First-principles data

## single-layer α-In2Se3-structured Al2Se2Te with atomic planes Se/Al/Te/Al/Se from the bottom up, whole-cell coherent switching, frozen lattice
DFT (PBEsol) results
remark: not checked against measurements; the gap closes away from the polar form, so it's sensitive to the k-mesh
uniform polarization reversal barrier: 28.71 meV per 5-atom cell

## single-layer α-In2Se3-structured Al2SeTe2 with atomic planes Te/Al/Se/Al/Te from the bottom up, whole-cell coherent switching, frozen lattice
r2SCAN+rVV10 results
remark: not checked against measurements
uniform polarization reversal barrier: 114.87 meV per 5-atom cell